First-principles data

formula, symmetry, method, remark, result
GaMg₂PN₄, Pmn2₁, DFT-HSE06, -, calculated min. direct gap 4.07 eV; crystallographic density D_x 3.89 g/cm³; energy relative to competing phases 32 meV per atom
MgNi4O8, R3m, r2SCAN+U, -, bulk modulus B 146 GPa
quaternary Heusler AlCoFeTi, -, Boltzmann equation in r2SCAN, -, "ratio of maximum to minimum directional lattice thermal conductivity at 300 K from the Boltzmann transport equation with the r2SCAN functional 1.00; minimum principal component of κ_ph(300 K) from the BTE at the r²SCAN level 71.99 W/mK; mean relative phonon linewidth at 300 K (r2SCAN) 0.2 %; r2SCAN BTE lattice thermal conductivity at 300 K, averaged over x, y and z 71.99 W/mK"
Cr₂CsSe₄, P2/m, "r2SCAN+DMFT at 600 K with a fixed double counting, paramagnetic, with an assumed rate for phonons", sensitive to the assumed scattering, thermopower at 600 K from DMFT -32.7 uV/K